First-principles data

According to r2SCAN, cubic intermetallic TaRuRhAl [F-43m] has an atomic volume of 14.7 Å³/atom.
At the r2SCAN level, hexagonal intermetallic LiYbPb [P-6m2] shows an absolute local spin moment on Yb including SOC of 0.14 μB.
At the r2SCAN shifted to the HSE06 gap level, rhombohedral F2 O12 Sr3 Ta4 [R-3m] shows a refractive index extrapolated to infinite wavelength of 1.97, an electronic contribution to the dielectric constant of 3.87, a refractive index at a wavelength of 589 nm of 2.01, a long-wavelength birefringence of 0.057, a birefringence at 589 nm of 0.066 and an Abbe number (ν$_d$) of 30.
According to r2SCAN, orthorhombic intermetallic HfTi$_5$Ga$_6$ [Immm] has a 450 nm reflectance of 45 %, a 550 nm reflectance of 47 %, a 633 nm reflectance of 49 % and a 650 nm reflectance of 50 %.